fourth transition state in the aqueous cleavage of the Si-O bond of SiH-O at a corner of the cage Si4O6, whose other corners bear H (a cluster model of hydrogen silsesquioxane) by water (helped by H3PO4), 3 further explicit waters, etchant at 1 mol/L, associative path; at this point: Si-O breaks and 3 H transfers | ωB97M-V/SMD//B3LYP-D4 | WBI of the Si–O bond to the leaving group 0.31 | q_IAO(central Si) 1.60 e | leaving O atom charge (IAO) -0.93 e
amorphous InGaZnO_x (In/Ga/Zn molar ratio 5/1/6), Zn atom (bonded to 4 O at 1.96 to 2.06 Å), defect-free, quenched sample 3 | r2SCAN with semicore states (remark: such values missed their lab check; a learned potential made the glass) | ⁶⁷Zn quadrupole coupling constant (C_Q) 14.7 MHz